Computed values

NH3 adsorbed on bare Ti(0001), coverage 0.84 per nm², intact
functional: RPBE
remark: the same calculation in r2SCAN+rVV10 missed its lab check; the slab's magnetism is unchecked
E_ad (negative values indicate attraction to the surface): -0.66 eV

NO adsorbed on a freestanding MoS2 monolayer with one S vacancy per 16 top-layer S sites, molecular adsorbate, areal density 0.72 nm⁻²
functional: rev-vdW-DF2//r2SCAN+rVV10
remark: not checked against measurements
E_ad (negative values indicate attraction to the surface): -2.64 eV

CH4 adsorbed on bare α-quartz SiO2(0001) with siloxane-bridge termination, molecular adsorbate, areal density 0.70 nm⁻²
functional: ωB97M-V//r2SCAN+rVV10
remark: not checked against measurements
E_ad (negative values indicate attraction to the surface): -0.13 eV

InMe3 adsorbed on amorphous Al2O3 with 7.2 F per nm², molecular adsorbate, areal density 0.90 nm⁻²
functional: RPBE-D3//r2SCAN+rVV10
remark: not checked against measurements; one small patch, and a learned potential made the glass; the surface is metastable, as it has a lower form; at best metastable, as a reacted form is lower in r2SCAN+rVV10; a bond of the surface opens
E_ad (negative values indicate attraction to the surface): -0.76 eV

HBr adsorbate on a fluorinated m-ZrO2(-111) slab, 18.0 F atoms/nm², molecular adsorbate, areal density 0.75 nm⁻²
functional: r2SCAN+rVV10
remark: not checked against measurements; the surface is metastable, as it has a lower form
E_ad (negative values indicate attraction to the surface): -0.38 eV

adsorbed H2 on tetragonal MoSi2(112) (Si termination, 9.7 H/nm² preadsorbed), surface cell area 1.24 nm²
functional: rev-vdW-DF2
remark: this method missed its lab check on clean surfaces
adsorption energy, with more negative values meaning stronger binding: -0.08 eV
ΔΔE_ads vs. clean surface (positive = weaker binding): -0.02 eV

InCl3 on the unpassivated (10-10) face of wurtzite ZnO, molecular adsorbate, areal density 0.75 nm⁻²
functional: r2SCAN+rVV10
remark: not checked against measurements; counts from the monomer, though the vapour can be largely dimers
E_ad (negative values indicate attraction to the surface): -3.62 eV

Hacac adsorbed on Pt(111), Hacac: acetylacetone (enol)
functional: rev-vdW-DF2
remark: this method missed its lab check
adsorption energy, with more negative values meaning stronger binding: -1.22 eV
energy of formation from CH4(g), H2O(g) and H2(g): 4.08 eV

Ru(PhEt)(chd) adsorbed on Ru(0001) precovered with 3.8 NH per nm², 1.59 nm² cell, PhEt: ethylbenzene, chd: 1,3-cyclohexadiene
functional: r2SCAN+rVV10//rev-vdW-DF2
remark: the same calculation in rev-vdW-DF2 missed its lab check on clean surfaces
adsorption energy, with more negative values meaning stronger binding: -1.73 eV
ΔΔE_ads vs. clean surface (positive = weaker binding): 0.66 eV

AlCl3 on a Si(100)-(2×1) slab whose dimer atoms each carry one Cl, molecular adsorbate, areal density 0.85 nm⁻²
functional: RPA@PBEsol//r2SCAN+rVV10
remark: not checked against measurements; counts from the monomer, though the vapour can be largely dimers
E_ad (negative values indicate attraction to the surface): -0.35 eV

EtNH2 adsorbed on bare anatase TiO2(101), molecular adsorbate, areal density 0.86 nm⁻²
functional: ωB97M-V//r2SCAN+rVV10
E_ad (negative values indicate attraction to the surface): -1.53 eV

SiHMe3 adsorbed on bare amorphous InGaZnO4, molecular adsorbate, areal density 0.86 nm⁻²
functional: rev-vdW-DF2//r2SCAN+rVV10
remark: not checked against measurements; one small patch, and a learned potential made the glass; at best metastable, as a reacted form is lower in r2SCAN+rVV10
E_ad (negative values indicate attraction to the surface): -0.95 eV